Simulation summary

Calculations on Ho₄Co₃Ga₁₆ (P4/mmm) with r²SCAN yield a nearest neighbours (Co–Ga) of 2.36 Å, a nearest neighbours (Ga–Ga) of 2.53 Å and a nearest neighbours (Ho–Ga) of 2.96 Å.
With r2SCAN+rVV10, we obtain for Ga₂SnBr₆ (R3) a nearest neighbours (Ga–Ga) of 2.37 Å, a nearest neighbours (Ga–Br) of 2.39 Å and a nearest neighbours (Sn–Br) of 3.03 Å.
With r2SCAN+rVV10, we obtain for Sr₂ZrTe₄ (Pbam) a nearest neighbours (Zr–Te) of 2.88 Å and a nearest neighbours (Sr–Te) of 3.24 Å.
With r²SCAN, we obtain for Ca₃CrN₄ (Pbca) a nearest neighbours (Cr–N) of 1.72 Å and a nearest neighbours (Ca–N) of 2.34 Å.
With r²SCAN, we obtain for KNb₈O₁₄ (Pbam) a nearest neighbours (Nb–O) of 1.97 Å and a nearest neighbours (K–O) of 2.81 Å.
With r²SCAN, we obtain for Y3IrAu2 (P4/mmm) a nearest neighbours (Y–Ir) of 2.98 Å and a nearest neighbours (Y–Au) of 3.08 Å.
Calculations on K₃NbO(PO₄)₂ (P2₁/c) with r²SCAN yield a nearest neighbours (P–O) of 1.50 Å, a nearest neighbours (Nb–O) of 1.75 Å and a nearest neighbours (K–O) of 2.62 Å.
Calculations on Ce₂PuN₄ (Pbam) with r²SCAN yield a nearest neighbours (Ce–N) of 2.24 Å and a nearest neighbours (Pu–N) of 2.26 Å.
With r²SCAN, we obtain for Hf2In (P63/mmc) a nearest neighbours (Hf–In) of 2.88 Å and a nearest neighbours (Hf–Hf) of 3.00 Å.
Calculations on Tl3MgPu2S6 (C2/m) with r2SCAN+rVV10 yield a nearest neighbours (Mg–S) of 2.67 Å, a nearest neighbours (Pu–S) of 2.73 Å and a nearest neighbours (Tl–S) of 3.19 Å.
Calculations on CeS₂I₂ (P1̄) with r2SCAN+rVV10 yield a nearest neighbours (S–S) of 2.05 Å, a nearest neighbours (Ce–S) of 2.78 Å and a nearest neighbours (Ce–I) of 3.11 Å.
Calculations on TbHoO₂(CN₂) (P3m1) with r²SCAN yield a nearest neighbours (C–N) of 1.23 Å, a nearest neighbours (Ho–O) of 2.22 Å and a nearest neighbours (Tb–O) of 2.23 Å.
Calculations on Cs₂RbPuF₆ (Fm3̄m) with r2SCAN+U yield a nearest neighbours (Pu–F) of 2.28 Å, a nearest neighbours (Rb–F) of 2.66 Å and a nearest neighbours (Cs–F) of 3.49 Å.
Calculations on TlAlBr₄ (P2/c) with r2SCAN+rVV10 yield a nearest neighbours (Al–Br) of 2.30 Å and a nearest neighbours (Tl–Br) of 3.30 Å.
With r²SCAN, we obtain for VFe4Zn (F-43m) a nearest neighbours (Fe–Fe) of 2.36 Å, a nearest neighbours (Fe–Zn) of 2.79 Å and a nearest neighbours (V–Fe) of 2.79 Å.
Calculations on TlLaSiSe₄ (P2₁/m) with r2SCAN+rVV10 yield a nearest neighbours (Si–Se) of 2.24 Å, a nearest neighbours (La–Se) of 3.01 Å and a nearest neighbours (Tl–Se) of 3.34 Å.